First-principles data

According to r2SCAN molecular dynamics, the recoil ejection of SiHF from the surface of hydrogen-terminated silicon (110) surface (one H per topmost atom) after uptake of 0.8 HF per square nanometer (COM kick to SiHF along the outward normal, E$_{recoil}$ = 6.557 eV, 2 Si-Si bonds to slab, group's Si at depth 1.45 Å from topmost atom, A$_{cell}$ = 1.25 nm², T = 0 K, one run) has a sphere-integrated magnetic moment on the SiHF fragment after 10.3 fs of 0.00 Bohr magnetons, a sphere-integrated magnetic moment on the SiHF fragment after 22.3 fs of 0.00 Bohr magnetons, a sphere-integrated magnetic moment on the SiHF fragment after 35.8 fs of 0.00 Bohr magnetons, a sphere-integrated magnetic moment on the SiHF fragment after 55.3 fs of 0.01 Bohr magnetons and a sphere-integrated magnetic moment on the SiHF fragment after 86.8 fs of 0.01 Bohr magnetons.